DFT results

compound; system; theory; remark; result
otherwise adsorbate-free Si(001)-2×1 at +3.0% in-plane strain; "reaction SiH2* → SiH* + H* (decomposition of an adsorbed fragment; the group's H moves to a surface Si atom that is bonded to its site) bridging neighbouring atoms of two dimers in one row (Si and Si), 2.51 nm² supercell"; HSE06-D3(BJ)//r2SCAN+rVV10; "r2SCAN+rVV10 missed its lab check on barriers; a bare dimer is flat rather than buckled in some state; a state with two lone dangling bonds may have a lower, spin-polarized form; on this stretched face a flat dimer may be lower; the reference surface isn't in its lowest form"; "forward barrier from the beginning of the reaction path 1.02 eV; activation energy of the reverse reaction 0.89 eV; overall reaction barrier, maximum energy rise from any state to a subsequent state 1.03 eV"
(101) face of α-cristobalite (SiO2) bearing 4.9 NH2 groups per square nanometer; reaction N-H* + HfCl4 → N-HfCl3* + HCl, surface cell area 1.63 nm²; r2SCAN+rVV10; "this method missed its lab check on barriers; the slab has a lower form; the surface is metastable, as it has a lower form"; "activation energy from the adsorbed state 1.18 eV; transition-state level, with the zero of energy at the separated reactants -0.54 eV"